Mn2GaAlGe2 (space group P4mm, #99), biaxially strained by -1.6% in the (110) plane
functional: GGA-PBE
total DOS at the Fermi energy: 0.690 states/eV per atom
spin polarization near the Fermi level: -69.67 %
maximum atom-resolved spin moment: 1.803 μ_B

Ge3C (space group R3m)
functional: GGA-PBE
total DOS at the Fermi energy: 0.135 states/eV per atom